1. 4H-SiC [P6<sub>3</sub>mc, hexagonal], substitutional F impurity at the C site neighboring a substitutional Ti impurity at the Si site (F<sub>C</sub>–Ti<sub>Si</sub>), 4H polytype, charge 0, spin 1/2, on the hexagonal site of Si and the quasi-cubic site of C, about Cs symmetry, nucleus: Si with 4 C at 1.86 to 1.91 Å, 3.09 Å from the atom with the most spin, mean of 2 alike: hybrid DFT (HSE06) (remark: the isotropic part lacks core polarization) weakest principal silicon-29 hyperfine coupling -6.94 MHz, intermediate-magnitude principal value of the ²⁹Si hyperfine tensor -7.78 MHz, largest-magnitude principal value of the ²⁹Si hyperfine tensor -8.18 MHz